Calculated properties

Q: What does HSE06 on r²SCAN geometries give for the O atom (of those within 4 Å) whose 1s level changes most at an O vacancy holding one H (charge +1) in amorphous 2:3:1 indium-gallium-zinc oxide (remark: such values missed their lab check; a learned potential made the glass; some sites include a lasting rearrangement of the glass)?
A: The average absolute ¹⁷O quadrupole coupling constant C_Q for 6 sites is 5.56 MHz, the minimum magnitude of the ¹⁷O quadrupolar coupling constant C_Q over 6 sites is 4.97 MHz, the largest absolute ¹⁷O NQCC (C_Q) of 6 oxygen sites is 6.02 MHz and the site-to-site variation in the absolute ¹⁷O quadrupole coupling constant C_Q (1σ, 6 sites) is 0.36 MHz.

Q: What does r²SCAN+rVV10 give for the reaction O-H* + RuO4 → O-RuO3(OH)* at a full inhibitor layer of CF3COOH (bound by CF3COOH + OH* → C2O2F3* + H2O; 3.4 per nm²) on amorphous SiO2 with 4.1 OH per nm² (1.45 nm² cell) (remark: one patch of a glass that a learned potential made; the slab has a lower form)?
A: The smaller reactive H-O separation at the transition state is 1.06 angstrom, the transition-state H-O distance of the reacting pairs, longer of the two is 1.41 angstrom and the reacting Ru···O separation at the transition state is 2.38 angstrom.

Task: estimate the transition-state theory on rev-vdW-DF2//r²SCAN+rVV10 result for the reaction C2H5O* + H2 → C2H6O + H* at a full inhibitor layer of iodoethane (bound by EtI + H* → C2H5* + HI; 4.5 per nm²) on amorphous Al2O3 with 7.2 OH per nm² (1.11 nm² cell, gas at 10 Pa) (remark: r2SCAN+rVV10 missed its lab check on layers' densities and losses; a lower path may exist; one patch of a glass that a learned potential made; the slab has a lower form).
Answer: log10 of the net rate per site in s⁻¹ at 150 °C, ignoring competing reactions -17.6, log10 of the net rate per site in s⁻¹ at 250 °C, ignoring competing reactions -13.9, log10 of the net rate per site in s⁻¹ at 350 °C, ignoring competing reactions -11.3 and log10 of the net rate per site in s⁻¹ at 450 °C, ignoring competing reactions -9.5

Task: estimate the r2SCAN result for chlorine incorporated in place of oxygen in a low-density amorphous InGaZnO4 network (mass density 5.24 g/cm³) (original site bonds O–Ga 1.82 Å, O–Zn 1.90 Å, O–In 2.11 Å, EF = E_CBM, chemical potentials from ½Cl2 and ½O2) (remark: a learned potential made the glass; not checked against measurements; one site in one model; in a larger cell the conduction band may take its electrons; the ion has left its site, so it's more like an interstitial near a neutral vacancy).
Answer: E_form, charge state -1 2.11 eV